* Ga2RuCa in Pnma, #62: HSE (remark: doubtful: it includes the strain energy of another functional's geometry) formation energy from the elements -0.50 eV/atom
* Pd2MgSb in Fm-3m, #225: LDA (remark: doubtful: it includes the strain energy of another functional's geometry) formation energy from the elements -0.61 eV/atom
* AsP in P3m1, sheet, 4 layers: r²SCAN+D3(BJ) (remark: doubtful: the smearing may have much effect on the result) electron affinity χ 5.41 eV
* InCuAg4 in Cm, #8: WC density of states N(E) averaged over approximately E_F ± 0.4 eV 0.285 states/eV per atom
* Cu7SrO12 in Im-3, #204, neutral Vac_O center, 40-atom cell, from the pure elements: r²SCAN formation energy E_f 0.93 eV
* ordered W0.6Mo0.4S1.2Se0.8 in Cm, #8, free-standing 2D crystal, 1 layer: r²SCAN+D3(BJ) energy of cleavage 0.46 J/m^2
* Al4Cr3 in I4/mmm, #139: optB86b-vdW density of states N(E) averaged over approximately E_F ± 0.2 eV 0.477 states/eV per atom, degree of spin polarisation around E_F -16.43 %, maximum site-projected spin moment 1.876 Bohr magnetons
* Fe12Ga2SiGe in I4/mmm: GGA-PBEsol density of states N(E) averaged over approximately E_F ± 0.4 eV 0.939 states/eV per atom, degree of spin polarisation around E_F -10.66 %, maximum site-projected spin moment 2.484 Bohr magnetons, μ_orb of the most magnetic element 0.042 Bohr magnetons, ΔE_mix vs. P4/mmm Fe6GaSi and P4/mmm Fe6GaGe -0.321 meV/atom
* Sc2Rh4Pt2B in I4/mmm: rev-vdW-DF2 density of states N(E) averaged over approximately E_F ± 0.4 eV 0.625 states/eV per atom
* GaB4P5 in Imm2, #44, Al_B center (site 1 of 2), 1 in 12: LDA (remark: doubtful: it includes the strain energy of another functional's geometry) ΔE_sub 0.52 eV
* Pb4GeTe5(110) slab in I4, #79, 7.1 Å film: rev-vdW-DF2 (remark: doubtful: it includes the strain energy of another functional's geometry) surface energy per unit area 0.39 J/m^2
* Fe2PdNi5 in I4/mmm, #139: GGA-PBEsol VRH Poisson's ratio 0.295, longitudinal sound velocity v_l (polycrystalline) 6.138 km s⁻¹, polycrystalline transverse sound velocity 3.311 km s⁻¹, Debye temperature derived from elastic moduli 491.1 K
* Cd2SeTe in Cm, neutral Te vacancy (site 2 of 2), 32-atom cell, from the pure elements: mBEEF (remark: doubtful: it includes the strain energy of another functional's geometry) formation energy E_f 2.34 eV
* Ag6Pt7(10-11) slab in R-3m, #166, 13.5 Å film: r²SCAN+SOC density of states N(E) averaged over approximately E_F ± 0.2 eV 0.561 states/eV per atom
* VY2O5 in C2/c, #15, Fe_V center, 1 in 4: GGA-PBEsol ΔE_sub 2.43 eV
* NbTaO5 in Pmc2_1, #26: GGA-PBEsol mean atomic volume 17.3 Å^3/atom